Simulation summary

r²SCAN+rVV10 gives BiCuPdTe3 in P2_12_12_1 a Bader volume averaged over Bi sites of 28.3 Å³, a Bader volume averaged over Cu sites of 16.1 Å³, a Bader volume averaged over Pd sites of 20.9 Å³ and a Bader volume averaged over Te sites of 31.9 Å³.

r²SCAN gives La4MgAg3 in Pmmm a Bader volume averaged over La sites of 26.9 Å³, a Bader volume averaged over Mg sites of 24.2 Å³ and a Bader volume averaged over Ag sites of 32.3 Å³.